DFT results

At the RPBE//r2SCAN+rVV10 level, the removal of one surface atom as MoCl(g) on initially bare Mo(110), after adsorbing 10.7 Cl per nm² (0.84 nm² cell) (remark: not checked against measurements; an upper bound) shows a ΔE_removal at the most favorable site found, with any ligands drawn from the surface of 4.76 eV.
According to r2SCAN+rVV10, the removal of one surface atom as H2O(g) on amorphous HfO2 with 6.7 OH per nm², after adsorbing 1.7 HF per nm² (1.20 nm² cell) (remark: not checked against measurements; a rebuilt layer, which a real surface needn't reach; an upper bound; one patch of a glass that a learned potential made) has a ΔE_removal at the most favorable site found, with any ligands drawn from the surface of 1.61 eV.